First-principles data

With HSE06, we obtain for ordered Mg0.75Zn0.25O (P4/mmm) a theoretical VBM–CBM gap of 4.53 eV.
Calculations on Al2Cs2Si3O10 (Fdd2) with DD-r2SCANH with spin-orbit coupling yield a theoretical VBM–CBM gap of 9.17 eV.
With HSE06, we obtain for CuNbTe2 (P63mc) a theoretical VBM–CBM gap of 0.20 eV.
Calculations on chalcopyrite silver gallium telluride with HSE06 yield a theoretical VBM–CBM gap of 1.24 eV. Experimentally, AgGaTe2 (I-42d) has a band gap of 1.35 eV (chalcopyrite).
Calculations on BaAlO4B (Cccm) with r2SCAN yield a theoretical VBM–CBM gap of 5.20 eV.
With HSE06, we obtain for ordered AlSb0.5As0.5 (I-42d) a theoretical VBM–CBM gap of 1.82 eV.
With r2SCAN, we obtain for Rh4LaCsGe4 (P4/nmm) a theoretical VBM–CBM gap of 0.00 eV.
With HSE06, we obtain for InTl2KCl4 (Imm2) a theoretical VBM–CBM gap of 1.96 eV.